DFT results

r2SCAN meta-GGA gives S substituting for O (6-fold site) in Sr6ZrO8 (Fm-3m) (3.12% S) a calculated widest band gap in the vicinity of the Fermi level of 4.115 eV and a calculated electronic gap between occupied and empty levels of 4.115 eV.

DD-r²SCANH gives Br-site Te in CuH₆N₂Br (C2/c, No. 15) (doped with 16.7% tellurium) a calculated widest band gap in the vicinity of the Fermi level of 2.265 eV, a calculated electronic gap between occupied and empty levels of 2.016 eV, a net spin magnetic moment per cell of 1 μB and a max. atomic spin moment m_s of 0.249 μB.

evGW0@r²SCAN gives a neutral Rh-on-Cd antisite in CdRh2O4 (Fd-3m) (28-atom cell) a calculated widest band gap in the vicinity of the Fermi level of 1.361 eV and a calculated electronic gap between occupied and empty levels of 1.361 eV.

HSE06 hybrid DFT gives neutral Al on the Ga site in InGa₂Al₅N₈ (indium gallium aluminum nitride) (C222, No. 21) (32 atoms per supercell) a calculated widest band gap in the vicinity of the Fermi level of 3.865 eV and a calculated electronic gap between occupied and empty levels of 3.865 eV.

HSE06 hybrid DFT gives Sc-site Cd in rock-salt scandium nitride (Fm3̄m, No. 225) (on 1 of 27 sublattice sites) a calculated widest band gap in the vicinity of the Fermi level of 1.125 eV and a calculated electronic gap between occupied and empty levels of 0.000 eV. When undoped ScN (Fm-3m) is measured, the band gap is 0.9 eV.

HSE06 hybrid DFT gives As-site P (next to 4 In) in In₇GaAs₈ (indium gallium arsenide) (I4̄m2, No. 119) (on 1 of 16 sublattice sites) a calculated widest band gap in the vicinity of the Fermi level of 0.445 eV and a calculated electronic gap between occupied and empty levels of 0.445 eV.

rev-vdW-DF2 gives Mo-site Nb in H₂MoO₃Cl₂ (Pmn2₁, No. 31) (on 1 of 4 sublattice sites) a calculated widest band gap in the vicinity of the Fermi level of 1.943 eV and a calculated electronic gap between occupied and empty levels of 0.054 eV.

HSE06 hybrid DFT gives Hg substituting for B in Ga2BP3 (Cm) (1 in 6) a calculated widest band gap in the vicinity of the Fermi level of 1.594 eV and a calculated electronic gap between occupied and empty levels of 0.000 eV.

DD-RSH-CAM gives Tl₃Cu₃Ta₂S₈ (thallium copper tantalum sulfide) (P1, No. 1) a calculated widest band gap in the vicinity of the Fermi level of 3.163 eV and a calculated electronic gap between occupied and empty levels of 3.163 eV.

HSE06 hybrid DFT gives KGeH3 (Pmn21) a calculated widest band gap in the vicinity of the Fermi level of 3.361 eV and a calculated electronic gap between occupied and empty levels of 3.361 eV.

RS-DDH gives a neutral missing Ni atom (site 2 of 2) in tavorite NiLiSO₄F (32 atoms per supercell) (remark: doubtful: a hybrid seldom loses a moment, so this one has probably kept a false state from its start) a calculated widest band gap in the vicinity of the Fermi level of 2.349 eV, a calculated electronic gap between occupied and empty levels of 2.255 eV, a net spin magnetic moment per cell of 0.000 μB and a max. atomic spin moment m_s of 1.791 μB.

LC-ωPBE predicts that a neutral missing Se atom (site 1 of 2) in Pb₄SSe₃ (Imm2, No. 44) (32 atoms per supercell) has a calculated widest band gap in the vicinity of the Fermi level of 2.909 eV and a calculated electronic gap between occupied and empty levels of 2.909 eV.